r²SCAN run on alpha-elemental tin(100) surface (Fd-3m), terminated by Sn over Sn finished: vacuum work function = 4.4 eV; vs lab value: Sn (I41/amd): work function = 4.4 eV ((100) face)
r²SCAN run on Zr₅Sb₃P(10-11) surface (P6₃/mcm), terminated by ZrSb over ZrSb and Zr finished: vacuum work function = 3.8 eV
r²SCAN run on MnFeGe(100) surface (Pmmn), terminated by MnFeGe over MnFeGe finished: vacuum work function = 4.0 eV
r²SCAN run on ZrFe5P3 (Pnma), (101) surface, ending in ZrFe over Fe finished: vacuum work function = 4.0 eV
r²SCAN run on Ni₂Pt₇(10-11) surface (P-31m), terminated by NiPt₂ over 3 Pt finished: vacuum work function = 5.2 eV
r²SCAN run on CrB-type zirconium monosilicide(010) surface, terminated by Zr over Si finished: vacuum work function = 3.1 eV
r²SCAN run on Sc₄Pd₃Zn(001) surface (P4/mmm), terminated by Sc over Pd, Sc, Pd, Sc and Pd finished: vacuum work function = 3.7 eV
r²SCAN run on Co₂Al₉(001) surface (P2₁/c), terminated by Co over 2 Al finished: vacuum work function = 4.4 eV